| Formula | Symmetry | System | Functional | Calculated band-gap energy [eV] | expt. |
|---|---|---|---|---|---|
| Au6Nb2Ta | #166 | at 2 GPa | HSE06 | 0.00 | - |
| SnBr4 | P-43m | - | LDA+SOC | 2.07 | - |
| NiCu2Ba | #160 | - | PBEsol | 0.00 | - |
| MoPAs | #36 | -2.25% biaxial strain in the (001) plane, other dimensions held | LDA | 0.00 | - |
| ZnNb2C | #194 | -1% biaxial strain in the (10-10) plane | HSE06 | 0.00 | - |
| WCo4Al3 | I4/mmm | - | PBEsol+SOC | 0.00 | - |
| GaInSb2 | #156 | - | AM05 | 0.00 | Ga0.5In0.5Sb (alloy, F-43m): band gap = 0.43 eV |
| GaZn5Zr | #123 | - | r2SCAN+SOC | 0.00 | - |
| Al2Cu2S3O | #6 | - | DSH | 2.29 | - |
| MnHf3O | #221 | - | revTPSS | 0.00 | - |
| ZnNi2V | #123 | - | PBEsol+DMFT | 0.00 | - |
| RbHCl2 | #140 | - | PBEsol | 5.38 | - |